crystal	space group	theory	result
SrMg(CO3)2	R-3	an optimally tuned hybrid (PBE-based, with a spin-orbit correction)	computed E$_{g}$^dir − E$_{g}$ (optimally tuned hybrid) 0.21 eV
SnSc$_{2}$F$_{8}$	P4/nmm, No. 129	r2SCAN+rVV10	computed band gap 4.7 eV